{"compound": "gaseous Ti(OMe)4(SMe2)", "system": "name: (dimethyl sulfide)tetramethoxotitanium", "method": "binary-encounter-Bethe (BEB) theory on G0W0 levels//ωB97X-D3(BJ)", "remark": "not checked against measurements", "electron-impact ionization rate coefficient (Maxwellian electrons, kT = 2 eV) [m³/s]": 9.2e-16, "electron-impact ionization rate coefficient (Maxwellian electrons, kT = 3 eV) [m³/s]": 7.2e-15, "electron-impact ionization rate coefficient (Maxwellian electrons, kT = 5 eV) [m³/s]": 4.6e-14, "electron-impact ionization rate coefficient (Maxwellian electrons, kT = 10 eV) [m³/s]": 2.4e-13}
{"compound": "monoclinic ZrO2", "space_group": "P21/c", "system": "C on O's site, threefold O site, charge -2, no free-carrier scattering, 1e20 defects/cm³, averaged over directions", "method": "r²SCAN + T-matrix and Boltzmann transport", "remark": "this method missed its lab check on dopants that give free carriers; the defect's scattering is probably a little low; the host's anharmonic force constants fit less well than usual", "lattice thermal conductivity at 200 K [W/(m K)]": 14.2, "lattice thermal conductivity at 400 K [W/(m K)]": 7.31, "lattice thermal conductivity at 600 K [W/(m K)]": 5.16}
{"compound": "amorphous phase of In-Ga-Zn-O with 2:1:2 cation stoichiometry", "system": "O atom (neighbours Ga at 1.88 Å (which has 5 O), Zn at 2.04 Å (4 O), In at 2.18 Å (4 O), In at 2.25 Å (6 O); 2.43 Å from the defect) at an O vacancy (charge +2; the missing O was bonded to 2 In and 1 Zn; nearest metals In at 1.7 Å, In at 2.4 Å, Zn at 2.8 Å, Ga at 3.1 Å and Zn at 3.5 Å)", "method": "r²SCAN with half a core hole", "remark": "such values missed their lab check; a learned potential made the glass", "shift of the onset of the O K-edge absorption (relative to the same atom without the defect) [eV]": -0.72, "shift of the centroid of the O K-edge absorption (relative to the same atom without the defect) [eV]": -0.34}
{"compound": "elementary step CH3CHCHC* + * → CH2CHCHC* + H* on Ni2Al3(10-11) with Al termination", "method": "rev-vdW-DF2", "remark": "this method missed its lab check", "activation barrier from the adsorbed reactant [eV]": 1.04}
{"compound": "wurtzite gallium nitride", "system": "Ga-site Mn (Mn_Ga), charge +1, spin 3/2, about Cs symmetry, nucleus: Ga with 4 N at 1.93 to 2.00 Å, 3.2 Å from the atom with the most spin, mean of 2 alike", "method": "DD-PBE0 on HSE06 geometries", "remark": "the isotropic part lacks core polarization", "isotropic ⁶⁹Ga hyperfine coupling a [MHz]": 21.8, "axial ⁶⁹Ga hyperfine coupling b (A∥ = a + 2b) [MHz]": 1.61}
{"compound": "adsorbate-free Co(0001)", "system": "surface Co atom (bonded to 9 Co, and to 2 C and Co of the adsorbate; 0.3 Å above the adsorbate-free surface's top heavy atom) beside the adsorbed product of the step CCTBA → CO* + C11H10Co2O5* (CCTBA dissociates at its Co-C bond), coverage 1.19 per nm²", "method": "r²SCAN on r²SCAN+rVV10 geometries", "remark": "the product may have lower forms", "Bader charge of Co (ground state) [e]": 0.25, "Bader charge of Co (with the core hole, counting its charge) [e]": 0.11, "local spin moment of Co (ground state) [μB]": 1.74, "local spin moment of Co (with the core hole) [μB]": 0.35}
{"compound": "initially bare (110)-oriented rutile GeO2 after a surface uptake of 3.7 × 10¹⁴ HBr/cm²", "system": "1.07 nm² cell", "method": "HSE06//r²SCAN+rVV10", "remark": "sensitive to the slab's thickness", "highest occupied level of the slab's upper half (relative to vacuum) [eV]": -7.58, "lowest unoccupied level of the slab's upper half (relative to vacuum) [eV]": -4.56}
{"compound": "diffusion of the interstitial F along the Σ11 (113)[1-10] symmetric tilt grain boundary in fluorite NiSi2", "method": "r2SCAN", "remark": "not checked against measurements; some host atoms leave their sites in the lowest form", "migration barrier (along [1-10]) [eV]": 1.81, "migration barrier (along [33-2]) [eV]": 2.27, "migration barrier in the easiest direction minus the bulk's [eV]": 0.83, "migration barrier in the easiest direction minus the bulk's, plus the segregation energy [eV]": -1.66}
{"compound": "reaction MoH2Cp2* → MoH2(cyclo[CCHCHCHCH])(Cp)* + H* on Si-terminated tetragonal MoSi2(112) precovered with 19.4 Mo per nm²", "system": "1.65 nm² cell", "method": "rev-vdW-DF2", "remark": "this method missed its lab check on clean surfaces' barriers; an adsorbate's ring lies on the surface, and has nearly left its metal; an adsorbed state may be short-lived", "activation barrier from the adsorbed reactant [eV]": 0.41}
{"compound": "N2H4* → NH2NH* + H* on Ir(211) at an hfac precoverage of 1.6 nm⁻²", "system": "1.82 nm² cell, hfac: hexafluoroacetylacetonate", "method": "rev-vdW-DF2", "remark": "this method missed its lab check on clean surfaces' barriers; any barrier to entering the layer is left out", "energy of the transition state relative to the gas-phase reactant [eV]": -1.76}
{"compound": "boron phosphide", "space_group": "F-43m", "system": "decohesion between adjacent (111) planes, cut between atomic planes 1.96 Å apart, with B outermost on one side and P on the other", "method": "PBEsol on rescaled r²SCAN geometries", "remark": "not checked against measurements; may depend on the slab's thickness", "relaxed work of separation (both faces together, in the 1×1 cell) [J/m²]": 5.18, "rigid work of separation (both faces together, unrelaxed) [J/m²]": 5.84}
{"compound": "amorphous phase of In-Ga-Zn-O with 3:1:2 cation stoichiometry", "system": "O atom (bonded to 4 In; 3.52 Å from the defect) at interstitial H (charge +1; as a hydroxyl; nearest metals Zn at 2.4 Å, In at 2.5 Å, Zn at 2.7 Å, In at 2.8 Å and Ga at 2.8 Å)", "method": "LAK on r²SCAN geometries", "remark": "such values missed their lab check; a learned potential made the glass", "quadrupole coupling C_Q of ¹⁷O [MHz]": 2.78}
{"compound": "trinickel silicide", "space_group": "Pm-3m", "system": "Si-site Rh (Rh_Si)", "method": "r2SCAN", "Bader charge of Rh [e]": -0.26, "magnetic moment of Rh [μB]": 0.88, "relaxation volume [Å³]": 5.5, "shortest Rh-Ni distance [Å]": 2.50}
{"compound": "amorphous ternary oxide containing gallium and zinc in a mole ratio of 5 to 1", "system": "Ga atom (bonded to 4 O at 1.84 to 1.90 Å) (the higher in coupling of 2 such), defect-free, quenched sample 7", "method": "LAK on r²SCAN geometries", "remark": "such values missed their lab check; a learned potential made the glass; the sign means little, as η is near 1", "quadrupole coupling C_Q of ⁷¹Ga [MHz]": 17.5}
{"compound": "amorphous Ga-Zn oxide (Ga:Zn = 2:1)", "system": "Ga atom (bonded to 5 O at 1.84 to 2.00 Å), defect-free, quenched sample 8", "method": "r²SCAN with semicore states", "remark": "such values missed their lab check; a learned potential made the glass", "quadrupole coupling C_Q of ⁷¹Ga [MHz]": 16.4}
{"compound": "4H-SiC", "space_group": "P63mc", "system": "Mg on Si's site next to interstitial O, 4H polytype, charge +1, spin 1/2, on the quasi-cubic site of Si, about C1 symmetry, nucleus: Mg with 1 O at 1.99 Å and 4 C at 2.02 to 2.46 Å, part of the defect, 2.1 Å from the atom with the most spin", "method": "DD-PBE0 on HSE06 geometries", "quadrupole coupling eQVzz/h of ²⁵Mg [MHz]": -17.9, "net spin on the atom (in its Voronoi cell) [electrons]": 0.055}
{"compound": "added La atom in a-GeO2", "system": "charge +3, mean over cells' lowest sites", "method": "r2SCAN", "remark": "a learned potential made the glass", "Bader charge of La [e]": 2.31, "net spin moment [μB]": 0.0}
{"compound": "added Au atom in a-TaB2", "system": "relaxed from the largest voids, mean over sites", "method": "r2SCAN", "remark": "a learned potential made the glass", "Bader charge of Au (at rest) [e]": -0.75, "Bader volume of Au (at rest) [Å³]": 17.8, "magnetic moment of Au (at rest) [μB]": 0, "distance from Au to its nearest atom (at rest) [Å]": 2.14}
{"compound": "pristine (010) surface of β-Ga2O3", "system": "ordered monolayer of the amine C6H7N (R-NH2 → RNH2*, R = phenyl)", "method": "r²SCAN+rVV10 on rev-vdW-DF2 geometries", "remark": "this kind of calculation missed its lab check", "packing density with the lowest energy per molecule (out of 1.46, 2.91 and 4.37) [molecules/nm²]": 1.46}
{"compound": "Ga vacancy near the interface of Si3N4 on the polar faces of Al0.25Ga0.75N", "system": "5.8 Å into the Al0.25Ga0.75N from interface 1, the metal face, (0001), of Al0.25Ga0.75N against Si3N4, at a site bonded to 4 N", "method": "HSE06", "remark": "one site in one model; the defect moves or rebonds away from this site; this method missed its lab check", "isotropic N-14 hyperfine coupling of the atom with the most spin (charge state +4) [MHz]": 30.9}
{"compound": "indium arsenide", "space_group": "F-43m", "system": "in compression along [111], other stresses relaxed", "method": "HSE06 on r²SCAN geometries", "remark": "past the first instability in r2SCAN; on a coarse k-mesh that may miss the band edges", "band gap (at r2SCAN's highest stress) [eV]": 0.00}
{"compound": "bare AlN(10-10)", "system": "N atom (in C8H24N4Ta; bonded to 2 C and Ta; one of 2 alike) of reacted Ta(NMe2)5 (split into C8H24N4Ta (on Al and N) and C2H6N (on Al)), coverage 0.59 per nm²", "method": "r²SCAN on r²SCAN+rVV10 geometries", "remark": "other products may be lower", "Bader charge of N (ground state) [e]": -1.25, "Bader charge of N (with the core hole, counting its charge) [e]": -1.19, "adsorbate's gain of Bader electrons with the core hole (which overstates the charge transfer)": 0.31, "range of the initial-state N 1s shifts over the like atoms (highest less lowest) [eV]": 0.09}
{"compound": "Ru(0001), with a quarter layer of O in hcp hollows (2×2)", "system": "band of the rock of CH3 bonded to Pt (mixed with the bend of CH bonded to two C and Pt; 5 modes per cell) at the reacting site after the step Pt(MeCp)Me3 → Pt(MeCp)Me2* + Me*, 1.0 nm² cell", "method": "r²SCAN+rVV10", "remark": "not checked against measurements; the product may have lower forms", "infrared intensity (per cell, field normal to the surface) [km/mol]": 5.6}
{"compound": "F-for-O substitution in amorphous In-Ga oxide with 3 In to every 1 Ga", "system": "mean over sites", "method": "r2SCAN", "remark": "a learned potential made the glass; not checked against measurements; the sites that gave a value needn't be typical; some of the neutral vacancies are shallow in r2SCAN, and may ionise in a larger cell", "Fermi level, counted upwards from the conduction band minimum, at which the ion takes two electrons and parts into a neutral O vacancy and a distant ion (charge +1) [eV]": 1.09}
{"compound": "the reaction HCl* → Cl* + H* on Ru/Si-terminated CsCl-type RuSi(110) precovered with 6.2 P per nm²", "system": "0.97 nm² cell", "method": "harmonic transition-state theory on optB88-vdW//rev-vdW-DF2", "remark": "the same calculation in rev-vdW-DF2 missed its lab check on clean surfaces' barriers; the surface itself rearranges", "log10 of the backward rate constant in s⁻¹ (300 °C, per site at unit coverages)": 6.2}
{"compound": "HZO", "space_group": "Pc", "system": "Hf-site Sb (Sb_Hf), polar orthorhombic phase, Hf and Zr in alternate (001) planes, charge 0, spin 1/2, about C1 symmetry, nucleus: O with 1 Hf at 2.06 Å and 2 Zr at 2.06 to 2.18 Å, 2.59 Å from the atom with the most spin", "method": "r²SCAN on HSE06 geometries", "remark": "this charge is never the stable one; in a test radical the isotropic part was over 25% off the all-electron value", "isotropic ¹⁷O hyperfine coupling a [MHz]": -35.1, "axial ¹⁷O hyperfine coupling b (A∥ = a + 2b) [MHz]": -5.45}
{"compound": "diamond cubic silicon", "space_group": "Fd-3m", "system": "Al–Se complex (Al_Si–Se_Si), charge 0, spin 1/2, about C3v symmetry, nucleus: Se with 3 Si at 2.50 to 2.51 Å and 1 Al at 2.55 Å, part of the defect, 2.5 Å from the atom with the most spin", "method": "HSE06", "remark": "probably depends on the cell's size; the isotropic part lacks core polarization; in a test radical the isotropic part was over 25% off the all-electron value", "principal ⁷⁷Se hyperfine value (smallest in size) [MHz]": 1353, "principal ⁷⁷Se hyperfine value (middle in size) [MHz]": 1353, "principal ⁷⁷Se hyperfine value (largest in size) [MHz]": 1404}
{"compound": "zincblende SiGe", "space_group": "F-43m", "system": "Si-site Hg (Hg_Si), an ordered alloy, charge +1, spin 3/2, about Td symmetry, nucleus: Hg with 4 Ge at 2.59 to 2.60 Å, part of the defect and with the most spin", "method": "HSE06", "remark": "the ground state is unsure; probably depends on the cell's size; sensitive to the k-mesh; the isotropic part lacks core polarization", "principal ¹⁹⁹Hg hyperfine value (smallest in size) [MHz]": -484, "principal ¹⁹⁹Hg hyperfine value (middle in size) [MHz]": -484, "principal ¹⁹⁹Hg hyperfine value (largest in size) [MHz]": -484}
{"compound": "vanadium", "space_group": "Im-3m", "system": "in tension along [111], other stresses relaxed", "method": "r2SCAN", "remark": "past the first instability in r2SCAN", "strain energy (at 42.5% tensile strain) [meV/atom]": 578.4}
{"compound": "theta-Al2O3", "space_group": "C2/m", "system": "interstitial Ni, in the lowest form on its migration path", "method": "PBEsol", "remark": "a rival form or path lies close; not checked against measurements", "relaxation volume (charge +2, Fermi level at the valence band top) [Å³]": 11.6, "relaxation volume (charge +2, Fermi level at the conduction band bottom) [Å³]": 26.0}
{"compound": "HfO2 (polar orthorhombic, No. 29) doped with Mg and W on 6.25% and 6.25% of the cation sites respectively", "system": "stress-free, one quasi-random Hf28Mg2W2O64 cell", "method": "PBEsol", "remark": "not checked against measurements", "mean optical permittivity": 5.24}
{"compound": "adsorbate-free Pt(111)", "system": "reaction BH3 → BH2* + H* (dissociative adsorption), 1.07 nm² cell", "method": "r²SCAN+rVV10", "remark": "its electronic state is in doubt; other bonds change too", "zero-point correction to the reaction energy (from the separated reactants to the product) [eV]": 0.00}